First-principles data

formula	symmetry	case	method	VBM depth below vacuum [eV]
monoclinic HfTlSe2Cl (001) surface	No. 11	film 8.5 angstroms in thickness	hybrid DFT (HSE06)	6.22